Simulation summary

## tetragonal Cr8CuGa3Se16 (space group P-4m2, no. 115)
HSE results
computed energy band gap: 0.0 eV

## monoclinic ClCu3O8Pb3Sr3 (space group Pm, no. 6)
r2SCAN+U+rVV10 results
6s orbital population per Pb atom (occupied states): 1.7
E_F-referenced center of mass of the occupied Pb 6s partial DOS: -7.13 eV
6p orbital population per Pb atom (occupied states): 1.2
E_F-referenced center of mass of the occupied Pb 6p partial DOS: -3.90 eV
3d orbital population per Cu atom (occupied states): 9.4
E_F-referenced center of mass of the occupied Cu 3d partial DOS: -3.79 eV

## takedaite (B2Ca3O6)
r²SCAN results
zz component of the Ca electric-field-gradient tensor in its principal axis system: 3.52 ×10²¹ V/m²
EFG asymmetry parameter η at the Ca site: 0.19
absolute value of the nuclear quadrupole coupling constant of calcium: 3.47 MHz
highest zero-field quadrupole resonance frequency of the Ca nuclei: 0.741 MHz
zz component of the B electric-field-gradient tensor in its principal axis system: 2.72 ×10²¹ V/m²
EFG asymmetry parameter η at the B site: 0.00

## tetragonal Ca2P3Pt4 (space group I-4m2, no. 119)
r²SCAN results
average Bader charge of Ca: 1.46 e
average Bader charge of Pt: -0.57 e
average Bader charge of P: -0.21 e

## rhombohedral Ba3FeO6Rh (space group R-3c, no. 167)
r2SCAN+U shifted to the HSE06 gap results
n(E ⊥ c) at 589 nm: 2.18
real part of the refractive index for E ∥ c at 589 nm: 2.45

## Ag3InF6 (space group R-3c)
r²SCAN results
m_e* (DOS): 0.47 m₀
effective density of states in the conduction band at 300 K: 8.1e+18 cm⁻³
splitting between the lowest and second-lowest conduction bands: 3.51 eV
m_h: 16 m₀
m_h* (DOS): 17 m₀
N_V (300 K): 1.8e+21 cm⁻³

## triclinic Cu6F11MgO (space group P1, no. 1)
r2SCAN+U results
computed minimum vertical gap between the valence and conduction bands: 0.58 eV

## orthorhombic CaCoGe2 (space group Cmcm, no. 63)
r²SCAN results
single-crystal elastic constant C44: 44.9 GPa
single-crystal elastic constant C55: 23.7 GPa
single-crystal elastic constant C66: 19.1 GPa